Calculated properties

A carbon dopant on a nitrogen site in ferroelectric NaNO₂ (sublattice concentration 1/8) was studied in DFT (PBE), where its total magnetic moment per cell equals 1 μB and its maximum atom-resolved spin moment equals 0.533 μB.
TaNb₅O₁₅ (P1, triclinic) was studied in DFT (r2SCAN), where its volume per atom equals 13 Å3/atom.
ordered Sn₀.₃₇₅Ge₀.₆₂₅ (P4̄3m, cubic) was studied in DFT (PBE), where its mass density equals 5.246 g/cc, its average nearest-neighbour interatomic distance equals 2.597 Å, its cell length a equals 6.106 Å, its mean bond length at the Ge site for 4-fold coordination equals 2.626 Å and its mean bond length at the Sn site for 4-fold coordination equals 2.677 Å.
A freestanding sheet of Sb₂S₃ (P3̄m1, trigonal) (2 ML) was studied in PBE+D3(BJ), where its energy of cleavage equals 0.3 J/m^2.
Within DFT (PBEsol), Ba₄SiGe₃O₁₂ (P1, triclinic) is found to have a formation energy per atom of -2.5 eV atom⁻¹.
ordered GaAs₀.₅P₀.₅ (Cm, monoclinic) was studied in PET-OMAD-S (machine-learned potential), where its formation energy per atom equals -0.4 eV atom⁻¹.
SnGeSe2 (P21/m) was studied in rev-vdW-DF2, where its average interlayer spacing equals 5.713 Å.
the (100) In₄AlP₄Sb surface (I4̄, tetragonal) (14.0 Å thick layer) was studied in DFT (PBEsol), where its E_vac − E_CBM equals 3.7 eV.
Within DFT (PBE), the (101̄0) hcp Lu surface (12.2 Å thick layer) is found to have an average DOS within approximately ±0.2 eV of the Fermi level of 1.669 states/eV per atom.
GeSb₂Se₄ (R3̄m, rhombohedral) was studied in DFT (PBEsol) (remark: without LO-TO splitting), where its maximum zone-center phonon frequency (no LO-TO splitting) equals 201 cm-1.
An antimony dopant on a silicon site in Si₂N₂O (Cmc2₁, orthorhombic) (sublattice concentration 1/12) was studied in revTPSS, where its calculated largest gap near EF equals 2.275 eV and its calculated energy gap between occupied and unoccupied states equals 0.632 eV.
Within DFT (PBE), a neutral Hf-on-Ge antisite (site 2 of 2) in HfZrGe2O8 (I-4) (24-atom cell, from the pure elements) (remark: doubtful: it includes the strain energy of another functional's geometry) is found to have an E_f of -4.6 eV.
Within DFT (r2SCAN), a chlorine dopant on a sulfur site (site 5 of 8) in Ti₂WMoS₈ (P3m1, trigonal) (sublattice concentration 1/24) (remark: doubtful: it includes the strain energy of another functional's geometry) is found to have a substitution energy E_sub of 1.2 eV.
Within PW91, La3Sn7 (Cmmm) is found to have an average DOS within approximately ±0.2 eV of the Fermi level of 0.495 states/eV per atom.
1T-HfS2 (P-3m1) was studied in DFT-LDA, where its volume per atom equals 21 Å3/atom.
A neutral antimony-on-arsenic antisite (site 1 of 3) in ordered GaAs₀.₆Sb₀.₄ (Cm, monoclinic) (pure-element reservoirs, 30-atom supercell) was studied in PET-OMat-S (machine-learned potential), where its E_f equals 0.4 eV.
Within DFT-LDA, SnGe2SeTe2 (P3m1) (remark: doubtful: the gap is so narrow that the bands may be inverted) is found to have a hole eff. mass (directional harmonic avg.) of 1.161 m_e.
Within PET-OMat-S (machine-learned potential), Sc₃B₅As₄P₄ (Pm, monoclinic) is found to have a volume per atom of 17 Å3/atom.
Within DFT (r2SCAN), the (112̄0) PdTeSe surface (P3m1, trigonal) (3.9 Å thick layer) is found to have an average nearest-neighbour interatomic distance of 2.511 Å, a film thickness (nucleus to nucleus) of 2.534 Å and a minimum distance between any two atoms of 2.503 Å.
Within PBE+D3(BJ), the (112̄0) NaBiS₂ surface (R3̄m, rhombohedral) (16.1 Å thick layer) is found to have an E_vac − E_CBM of 3.2 eV.
the (100) VNbO₄ surface (I4̄m2, tetragonal) (3.9 Å thick layer) was studied in DFT (PBEsol), where its magnetic moment per atom equals 0.3 μ_B/atom.
Within DFT (PBE), a nickel dopant on a rhodium site in RhCo (R3̄m, rhombohedral) (sublattice concentration 1/16) is found to have a cell length a of 2.634 Å, a lattice parameter c of 12.71 Å, a mean dopant–neighbour distance over the 12 closest atoms of 2.592 Å and a relative variation of the volume per atom of -0.864 %.
Within DFT-LDA, an oxygen dopant on a chlorine site in beta-HfNCl (doped with 25% oxygen, biaxially strained by +1.6% in the ordered crystal's own (0001) plane) is found to have a total magnetic moment per cell of 1 μB and a maximum atom-resolved spin moment of 0.414 μB.
Within DFT (PBE), LaAgOS (P4/nmm, tetragonal) is found to have a formation energy per atom of -2.0 eV atom⁻¹.